First-principles data

H2O on alpha-cristobalite SiO2(101) bearing 4.9 surface NH2 groups per nm², molecularly adsorbed at 0.61 per nm²; RPBE-D3//r2SCAN+rVV10 (remark: not checked against measurements; the surface is metastable, as it has a lower form); adsorption energy (negative if bound) -0.51 eV
atomic Br adsorbed on β-Si3N4(0001) with 6.0 NH2 and 6.0 NH per nm², coverage 0.67 per nm²; r2SCAN+rVV10 (remark: not checked against measurements; a self-trapped state could be lower; the gap nearly closes, so it's sensitive to the cell and method); adsorption energy (negative if bound) -1.02 eV; adsorption energy (against half a free Br2 molecule) 0.15 eV